Calculated properties

Q: What does r2SCAN with semicore states give for an O atom (bonded to 2 In and 1 Zn at 1.94 to 2.07 Å) in low-density a-InGaZnO4 (ρ = 4.75 g/cm³) (sample 5, generated by quenching, no defect introduced) (remark: such values missed their lab check; a learned potential made the glass; the sign means little, as η is near 1)?
A: The ¹⁷O quadrupolar coupling constant C_Q is 5.58 MHz.

Task: estimate the HSE06 on r2SCAN geometries result for an O atom (bonded to 3 In at 2.09 to 2.10 Å) in amorphous mixed oxide of indium, gallium and zinc in the atomic proportions 3:1:1 (sample 3, generated by quenching, no defect introduced) (remark: such values missed their lab check; a learned potential made the glass).
Answer: ¹⁷O quadrupolar coupling constant C_Q 5.64 MHz

Task: estimate the r2SCAN meta-GGA result for an O atom (bonded to 4 In; 3.71 Å from the defect) at an O vacancy (charge 0; the missing O was bonded to 1 In and 2 Ga; nearest metals Ga at 1.5 Å, In at 1.7 Å, Ga at 2.9 Å, In at 3.0 Å and Zn at 3.2 Å) in amorphous mixed oxide of indium, gallium and zinc in the atomic proportions 4:2:3 (remark: such values missed their lab check; a learned potential made the glass).
Answer: ¹⁷O quadrupolar coupling constant C_Q -2.37 MHz and asymmetry parameter η of the electric field gradient tensor 0.70

Q: What does LAK on r2SCAN geometries give for an O atom (bonded to 1 In, 1 Ga and 2 Zn; 2.76 Å from the defect) at an O vacancy holding one H (charge +1; as H on metal; the missing O was bonded to 1 In, 1 Ga and 2 Zn; nearest metals Ga at 1.9 Å, Zn at 2.0 Å, Zn at 2.4 Å, In at 2.8 Å and Zn at 3.6 Å) in amorphous In-Ga-Zn oxide (In:Ga:Zn = 1:3:6) (remark: such values missed their lab check; a learned potential made the glass)?
A: The ¹⁷O quadrupolar coupling constant C_Q is -2.28 MHz.

Task: estimate the LAK on r2SCAN geometries result for an O atom (bonded to 3 In and 1 Zn; 2.82 Å from the defect) at an O vacancy holding one H (charge -1; as H on metal; the missing O was bonded to 1 In and 2 Ga; nearest metals Zn at 1.7 Å, In at 1.8 Å, In at 2.3 Å, In at 2.4 Å and Ga at 3.5 Å) in amorphous mixed oxide of indium, gallium and zinc in the atomic proportions 4:1:1 (remark: such values missed their lab check; a learned potential made the glass; metals trap two of the electrons, and in HSE06 such forms are almost never as stable as charge +1).
Answer: ¹⁷O quadrupolar coupling constant C_Q 3.68 MHz

Task: estimate the LAK on r2SCAN geometries result for an O atom (of a hydroxyl; neighbours In at 2.20 Å (which has 5 O), In at 2.32 Å (4 O), In at 2.33 Å (6 O); H at 1.021 Å; 1.02 Å from the defect) at interstitial H (charge -1; as a hydroxyl; nearest metals In at 2.5 Å, In at 2.7 Å, Ga at 2.8 Å, In at 2.8 Å and In at 2.9 Å) in amorphous mixed oxide of indium, gallium and zinc in the atomic proportions 2:2:1 (remark: such values missed their lab check; a learned potential made the glass; metals trap two of the electrons, and in HSE06 such forms are almost never as stable as charge +1; the sign means little, as η is near 1).
Answer: ¹⁷O quadrupolar coupling constant C_Q -3.18 MHz and asymmetry parameter η of the electric field gradient tensor 0.95

Task: estimate the LAK on r2SCAN geometries result for an O atom (bonded to 2 Ga and 1 Zn; 2.84 Å from the defect) at an O vacancy holding one H (charge -1; as H on metal; the missing O was bonded to 3 Ga; nearest metals Ga at 1.6 Å, Ga at 1.8 Å, Ga at 2.1 Å, Ga at 3.4 Å and Ga at 3.6 Å) in amorphous mixed oxide of indium, gallium and zinc in the atomic proportions 1:3:2 (remark: such values missed their lab check; a learned potential made the glass; metals trap two of the electrons, and in HSE06 such forms are almost never as stable as charge +1).
Answer: ¹⁷O quadrupolar coupling constant C_Q 4.48 MHz

Q: What does r2SCAN with semicore states give for an O atom (bonded to 3 In at 2.05 to 2.12 Å) in non-crystalline In-Ga oxide of metal composition In:Ga = 2:1 (sample 2, generated by quenching, no defect introduced) (remark: such values missed their lab check; a learned potential made the glass)?
A: The ¹⁷O quadrupolar coupling constant C_Q is 5.21 MHz.

Q: What does r2SCAN meta-GGA give for an O atom (bonded to 3 In and 1 Zn; 2.73 Å from the defect) at an O vacancy holding one H (charge -1; as H on metal; the missing O was bonded to 3 In and 1 Zn; nearest metals Zn at 1.9 Å, In at 2.2 Å, In at 2.6 Å, In at 3.1 Å and Zn at 3.7 Å) in amorphous In-Ga-Zn oxide (In:Ga:Zn = 1:1:2) (remark: such values missed their lab check; a learned potential made the glass; metals trap two of the electrons, and in HSE06 such forms are almost never as stable as charge +1; includes a lasting rearrangement of the glass)?
A: The ¹⁷O quadrupolar coupling constant C_Q is 4.45 MHz and the asymmetry parameter η of the electric field gradient tensor is 0.54.

Q: What does r2SCAN meta-GGA give for an O atom (bonded to 1 In and 2 Zn; 3.82 Å from the defect) at interstitial H (charge -1; as H on metal; nearest metals Zn at 1.7 Å, In at 2.0 Å, Zn at 2.4 Å, Zn at 3.1 Å and Ga at 3.3 Å) in amorphous mixed oxide of indium, gallium and zinc in the atomic proportions 1:1:4 (remark: such values missed their lab check; a learned potential made the glass; usually not the lowest form at this charge)?
A: The ¹⁷O quadrupolar coupling constant C_Q is 4.42 MHz and the asymmetry parameter η of the electric field gradient tensor is 0.57.

Q: What does HSE06 on r2SCAN geometries give for an O atom (bonded to 2 In and 1 Ga at 1.82 to 2.19 Å) in amorphous In-Ga oxide (In:Ga = 3:1) (defect-free, quenched sample 3) (remark: such values missed their lab check; a learned potential made the glass)?
A: The ¹⁷O quadrupolar coupling constant C_Q is 5.26 MHz.

Task: estimate the r2SCAN meta-GGA result for an O atom (bonded to 3 In; 1.78 Å from the defect) at interstitial H (charge -1; as a hydroxyl; nearest metals In at 2.9 Å, In at 2.9 Å, In at 2.9 Å, In at 3.0 Å and In at 3.0 Å) in amorphous In2O3 (a-In2O3) (remark: such values missed their lab check; a learned potential made the glass; it may ionize in a larger cell; metals trap two of the electrons, and in HSE06 such forms are almost never as stable as charge +1; includes a lasting rearrangement of the glass).
Answer: ¹⁷O quadrupolar coupling constant C_Q 2.68 MHz and asymmetry parameter η of the electric field gradient tensor 0.52